Computed values

cubic V<sub>3</sub>Ge(100)/orthorhombic Si<sub>2</sub>CN<sub>4</sub>(100) by r2SCAN+rVV10 with HSE06 band edges (remark: this method failed a lab check: a barrier's change between two metals on one substrate) -> electron injection barrier 2.81 eV, hole injection barrier 2.96 eV
tetragonal TaMoN(001)/cubic SrSe(100) by r2SCAN+rVV10 with HSE06 band edges (remark: this method failed a lab check: a barrier's change between two metals on one substrate) -> electron injection barrier 0.136 eV, hole injection barrier 2.80 eV
Fm-3m Rh(100) on F-43m InP(110), fit 4 by r2SCAN+rVV10 with HSE06 band edges (remark: this method failed a lab check: a barrier's change between two metals on one substrate) -> electron injection barrier 0.741 eV, hole injection barrier 0.640 eV [experiment: Rh on InP: Schottky barrier for holes = 0.82 eV (p-type, in hydrogen atmosphere)]
fcc Au(111)/trigonal BaZnO<sub>2</sub>(0001) by r2SCAN+rVV10 with HSE06 band edges (remark: this method failed a lab check: a barrier's change between two metals on one substrate) -> electron injection barrier 2.40 eV, hole injection barrier 1.58 eV
Fm-3m LaS(100) on I4/mmm Ca4Bi2O(001) by r2SCAN+rVV10 with HSE06 band edges (remark: this method failed a lab check: a barrier's change between two metals on one substrate) -> electron injection barrier 0.130 eV, hole injection barrier 0.793 eV
AlB2-type YSi<sub>2</sub>(10-11)/tetragonal Ba<sub>2</sub>SnO<sub>4</sub>(001), lattice match 2 by r2SCAN+rVV10 with HSE06 band edges (remark: this method failed a lab check: a barrier's change between two metals on one substrate) -> electron injection barrier 0.831 eV, hole injection barrier 3.59 eV
Fm-3m ScS(100) on P63/mmc BN(0001) by r2SCAN+rVV10 with HSE06 band edges (remark: this method failed a lab check: a barrier's change between two metals on one substrate) -> electron injection barrier 1.44 eV, hole injection barrier 4.07 eV
hexagonal Ru(10-10)/cubic FeSi(100) by r2SCAN+rVV10 with HSE06 band edges (remark: this method failed a lab check: a barrier's change between two metals on one substrate) -> electron injection barrier 0.797 eV, hole injection barrier 0.658 eV
hexagonal Y<sub>5</sub>Ge<sub>3</sub>(0001)/trigonal CaMg<sub>2</sub>Bi<sub>2</sub>(0001) by r2SCAN+rVV10 with HSE06 band edges (remark: this method failed a lab check: a barrier's change between two metals on one substrate) -> electron injection barrier 0.0156 eV
β-Ta<sub>2</sub>N(11-2-1)/cubic GaSb(110) by r2SCAN+rVV10 with HSE06 band edges (remark: this method failed a lab check: a barrier's change between two metals on one substrate) -> electron injection barrier 0.464 eV, hole injection barrier 0.150 eV
monoclinic TaTe<sub>2</sub>(20-1)/cubic K<sub>2</sub>Se(111) by r2SCAN+rVV10 with HSE06 band edges (remark: this method failed a lab check: a barrier's change between two metals on one substrate) -> electron injection barrier 2.51 eV, hole injection barrier 0.455 eV
hexagonal PdTe(10-10)/hexagonal LaSeF(10-10), lattice match 3 by r2SCAN+rVV10 with HSE06 band edges (remark: this method failed a lab check: a barrier's change between two metals on one substrate) -> electron injection barrier 1.86 eV, hole injection barrier 0.591 eV
tetragonal MoO<sub>2</sub>(100)/monoclinic ScTaO<sub>4</sub>(11-1), lattice match 2 by r2SCAN+rVV10 with HSE06 band edges (remark: this method failed a lab check: a barrier's change between two metals on one substrate) -> electron injection barrier 2.88 eV, hole injection barrier 2.91 eV
a-Ta<sub>0.6</sub>Al<sub>0.4</sub>O<sub>2.1</sub>–GaN interface by r2SCAN with hybrid band edges (remark: a learned potential made the glass; this method failed a lab check: barrier for electrons) -> conduction-band offset ΔE<sub>c</sub> (barrier for electrons) 1.79 eV
ML ZrS<sub>3</sub> in contact with NiSi<sub>2</sub>(111) by r2SCAN+rVV10 with HSE06 band edges (remark: this method failed a lab check: a barrier's change between two contacts, against spectra) -> electron injection barrier 0.117 eV, hole injection barrier 1.91 eV
monoclinic NbAs<sub>2</sub>(001)/cubic Ca<sub>3</sub>BiN(110), lattice match 2 by r2SCAN+rVV10 with HSE06 band edges (remark: this method failed a lab check: a barrier's change between two metals on one substrate) -> electron injection barrier 0.943 eV